First-principles data

Task: estimate the r2SCAN+rVV10 result for the antipolar Pbca phase of HfO2 with uncompensated oxygen vacancies at 3.12% of the oxygen sites (epitaxially matched to polar-phase (111) at 0% in-plane biaxial strain, oriented to minimize its own energy, Hf32O62 cell).
Answer: effective coordination number (ECN) of Hf 6.6, average bond distance of Hf to its bonded neighbors 2.132 Å, effective coordination number (ECN) of O 3.4 and average bond distance of O to its bonded neighbors 2.130 Å

Task: estimate the r2SCAN+rVV10 result for antipolar Hf0.5Zr0.5O2, orthorhombic, SG 61 (Pbca) (film constrained in plane to the (011) net of the polar phase, biaxially strained by -1%, own lowest-energy orientation, alloy modeled by one Hf16Zr16O64 SQS).
Answer: effective coordination number (ECN) of Hf 6.9, average bond distance of Hf to its bonded neighbors 2.130 Å, effective coordination number (ECN) of Zr 6.8, average bond distance of Zr to its bonded neighbors 2.142 Å, effective coordination number (ECN) of O 3.5 and average bond distance of O to its bonded neighbors 2.134 Å